Simulation summary

Q: What does PBEsol give for Ni2In-type MnNiSi (at 6 gigapascals)?
A: The V/N is 11 Å^3/atom.

Q: What does GW (G0W0 from PBE) give for HfSn4S4Se6 (P3m1, No. 156) ((0001)-plane biaxial strain: -1%)?
A: The strong-absorption edge at α = 10 × 10⁴ cm⁻¹ is 2.458 eV, the reflectivity at 589 nm is 29.45 %, the refractive index at 589 nm is 3.368, the extinction coefficient at 589 nm is 0.126, the refractive index at 193 nm is 2.604 and the extinction coefficient at 193 nm is 2.408.

Task: estimate the r2SCAN result for YAuOS (Cmme, No. 67) (under biaxial strain of +2% in the (001) plane, other dimensions fixed) (remark: doubtful).
Answer: directional harmonic mean hole mass ⟨1/mh*⟩⁻¹ 0.391 m_0

Q: What does revTPSS give for Pd5TlSb (P4/mmm)?
A: The calculated E_gap is 0.0 eV.

Task: estimate the PET-OMat-S (machine-learned potential) result for Mg4In3Ge (P4/mmm, No. 123).
Answer: C11 41.54 GPa, C12 42.26 GPa, C13 34.30 GPa, C33 58.55 GPa and C44 6.12 GPa

Task: estimate the r2SCAN result for Hf7Si (I4/mmm, No. 139) (remark: doubtful: two programs disagree under PBEsol).
Answer: extinction coefficient at 589 nm 3.137

Task: estimate the r²SCAN+rVV10 result for Zr3GeP (P-1, No. 2).
Answer: electronic DOS in a window of about ±0.4 eV centered on the Fermi energy 0.521 states/eV per atom and ΔE relative to the Cmcm configuration 107.1 meV/atom

Task: estimate the PBEsol result for Ta4W3Ru (Fmmm, No. 69).
Answer: calculated E_gap 0.0 eV

Q: What does PBEsol give for Zn2MoO4 (C2/c)?
A: The calculated E_gap is 0.6 eV.

Q: What does HSE06 give for orthorhombic Ag3Sn (+4.5% shear, axes [010] and [001])?
A: The electronic DOS in a window of about ±0.2 eV centered on the Fermi energy is 0.228 states/eV per atom, the elastic strain energy is 3.294 meV/atom and the shear stress is 1.146 GPa.

Q: What does r2SCAN give for Na4Y2ScInS8 (C2/m, No. 12)?
A: The electron effective mass m* is 0.32 m_0.

Task: estimate the PBEsol result for La2AgSi (Fm-3m, No. 225).
Answer: calculated E_gap 0.0 eV

Task: estimate the OFR2 result for C7H8O2Te (P-1) (remark: doubtful).
Answer: directional harmonic mean hole mass ⟨1/mh*⟩⁻¹ 2.229 m_0

Q: What does HSE06 give for Cu2TeSe6 (P-31m)?
A: The bulk modulus is 76 GPa.

Q: What does HSE06 give for ordered Cd0.25Hg0.75Te (Pmn21, No. 31) ((001)-plane biaxial strain: -0.75%)?
A: The calculated E_gap is 0.3 eV.

Q: What does rSCAN give for BeCu2GeS4 (I-4, No. 82)?
A: The calculated E_gap is 1.4 eV.

Q: What does rMS-RPBEl give for LaNiSnGe2 (I4mm)?
A: The electronic DOS in a window of about ±0.2 eV centered on the Fermi energy is 0.264 states/eV per atom.

Task: estimate the HSE06 result for niobium carbide (P63/mmc, No. 194).
Answer: aggregate shear-wave velocity VS 4.474 km s⁻¹ and Debye temperature (elastic) 668.1 K
When NbC (Fm-3m) is measured, the Debye temperature is 742 K (from elastic constants, per gram-atom of alloy).

Q: What does PET-MAD-S 1.6+D3(BJ) (machine-learned potential) give for In3Al2P2As3 (Imm2)?
A: The V/N is 25 Å^3/atom.

Task: estimate the PET-OMat-S (machine-learned potential) result for Rh4Co5 (I4/mmm, No. 139).
Answer: Hill-averaged shear modulus GH 104.4 GPa, E_VRH 232.6 GPa, C11 281.9 GPa, C12 -26.61 GPa, C13 54.45 GPa and C33 177.3 GPa

Q: What does vdW-DF-C09 give for Li4CuCl5 (R3m, No. 160) (remark: doubtful: it includes the strain energy of another functional's geometry)?
A: The heat of formation is -1.7 eV atom⁻¹.

Q: What does BEEF-vdW give for Cd3Be5Te8 (R3m, No. 160)?
A: The electron effective mass m* is 0.19 m_0.

Q: What does optB86b-vdW give for tetragonal lead(II) oxide (+4.5% shear, axes [100] and [001])?
A: The electron effective mass m* is 0.31 m_0.

Task: estimate the r2SCAN result for Ta2TiSiC4 (P3m1, No. 156).
Answer: C33 260.7 GPa, C44 61.95 GPa, Hill-averaged Poisson ratio 0.345, polycrystalline P-wave velocity 6.136 km s⁻¹, aggregate shear-wave velocity VS 2.984 km s⁻¹ and Debye temperature (elastic) 425.8 K